First-principles data

Fe5Co (P2/m) by r²SCAN → N(E) within ~0.4 eV of E_F 0.574 states/eV per atom, DOS spin polarization near E_F -49.32 %, G_VRH 79.96 GPa, Young's modulus E in the Hill approximation 210.6 GPa, largest local magnetic moment (spin contribution) 2.874 Bohr magnetons, Voigt-Reuss-Hill Poisson ratio ν_VRH 0.317
Th2Pd2In (P4/mbm) by GGA-PBEsol → lowest q = 0 optical phonon frequency ν_opt (minus sign if imaginary) 64.10 cm⁻¹
La2PbSnO6 (R3), neutral Sn vacancy (V_Sn), 40-atom simulation cell by B3PW91 → theoretical widest DOS gap near the Fermi level E_F 2.407 eV, theoretical electronic gap between occupied and empty levels 2.407 eV
AgFeZr2F11 (C2/m), Hf substituting for Zr (Hf_Zr), on 1 of 4 sublattice sites by HSE (remark: doubtful: it includes the strain energy of another functional's geometry) → energy of substitution -0.09 eV
Cu3Pt2Ag4 (Fmm2) by EAM (force field) → transverse elastic wave velocity in the polycrystal 1.874 km/s, Debye temperature (elastic) 255.9 K
Zr2TiNi4Sb4 (I-42m), Pb substituting for Sb (Pb_Sb) (site 1 of 2), on 1 of 12 sublattice sites by GGA-PBEsol → energy of substitution 1.58 eV
Ni4S (P-421c) by GGA-PBEsol → N(E) within ~0.2 eV of E_F 0.819 states/eV per atom, G_VRH 71.53 GPa, Young's modulus E in the Hill approximation 192.2 GPa, c11 303.1 GPa, c12 147.4 GPa, c13 162.6 GPa
La2Zn2In (P4/mbm) by WC → N(E) within ~0.4 eV of E_F 0.846 states/eV per atom
Sb4Te3SeBr4 (P3m1) by DFT-LDA → volume per atom 30.6 A^3/atom
CrCuAl(101) surface (P4/nmm), thickness t = 8.3 Å by HSE12s (remark: doubtful: it includes the strain energy of another functional's geometry) → surface energy γ 2.28 J/m^2
Ag2Fe2Rh8Al3Ga (I4/mmm) by GGA-PBEsol → E_form -0.42 eV/atom
ZrFe10Si2 (C2/m) by HSE → N(E) within ~0.4 eV of E_F 0.342 states/eV per atom, DOS spin polarization near E_F -23.75 %, largest local magnetic moment (spin contribution) 3.021 Bohr magnetons
Ti2NbCo, (110) film, around 8 Å in thickness, indices relative to the ordered structure's axes by r²SCAN → WF 4.17 eV
EuGa4 (I4/mmm), neutral Ga-on-Eu antisite defect (Ga_Eu), 25-atom simulation cell by GGA-PBEsol (remark: doubtful) → N(E) within ~0.4 eV of E_F 0.804 states/eV per atom
YScTe(100) surface (P4/nmm), thickness t = 10.5 Å by PET-OMat-S (machine-learned potential) → surface energy γ 0.82 J/m^2
Fe2Co2Ge, (0001) film, about 12 Å thick (on the ordered crystal's own axes) by HSE → theoretical band gap 0.00 eV